Calculated properties

Formula, Symmetry, Case, Theory, Remark, Defect formation energy [eV]
MoNbN2, P-6m2, "neutral Nb vacancy, 36-atom cell, from the pure elements", DFT (PBEsol), doubtful: it includes the strain energy of another functional's geometry, 0.9
Ge2HfO8Si, P2, "neutral Ge vacancy (site 1 of 2), 24-atom cell, chemical potentials of the pure elements", DFT (PBE), doubtful, 10.0
CrF3, R-3c, "neutral H interstitial, 32-site supercell, μ_Cr at the Cr-rich limit", SCAN, doubtful: it includes the strain energy of another functional's geometry, 1.8
GePt2Si, P4mm, "neutral Ge on the Pt site (next to 4 Ge and 2 Si), 32-atom cell, chemical potentials of the pure elements", DFT (PBEsol), -, 3.5
rock salt SeSn, -, "neutral Cu interstitial, 32-atom cell, chemical potentials of the pure elements", DFT (PBEsol), doubtful, 1.0
B2LaRh3, P6/mmm, "neutral Rh vacancy, 36-atom cell, chemical potentials of the pure elements", MACE-MPA-0 (machine-learned potential), -, 2.9
Ge2SiSn, P3m1, "neutral Sn on the Ge site (site 1 of 6), 36-atom cell, chemical potentials of the pure elements", MACE-MPA-0 (machine-learned potential), -, 0.1
MoN, P63/mmc, "neutral Mo vacancy (site 1 of 2), 32-site supercell, μ_N at the N-rich limit", RPBE, doubtful: it includes the strain energy of another functional's geometry, -0.5
TlGaGe2Te2, R3m, "neutral Te vacancy (next to 3 Tl), 24-atom cell, from the pure elements", PET-OMat-S+D3(BJ) (machine-learned potential), -, 0.7
Al2O3, Pbcn, "neutral Li interstitial, 40-site supercell, μ_O at the O-rich limit", DFT (PBE), -, 5.5
ThSi, P63/mmc, "neutral Th vacancy, 32-atom cell, Si-rich", PET-MAD-S 1.6 (machine-learned potential), -, 4.9
Ta2W, P4/mmm, "neutral W vacancy, 24-site supercell, μ_W at the W-rich limit", DFT (r2SCAN), -, 3.2
AlIn3P4, P-43m, "neutral Li interstitial, 32-atom cell, chemical potentials of the pure elements", DFT (PBEsol), -, 0.3
Ge5Si, P63mc, "neutral Ge vacancy (site 1 of 5), 36-site supercell, μ_Ge at the Ge-rich limit", DFT (PBE), doubtful, 2.2
Al4As3Ga4P5, Cm, "neutral As on the P site (site 1 of 5), 32-atom cell, chemical potentials of the pure elements", DFT (r2SCAN), -, 0.2
Hf6O, P-31c, "neutral H interstitial, 42-atom cell, Hf-rich", DFT (LDA), doubtful: it includes the strain energy of another functional's geometry, -0.6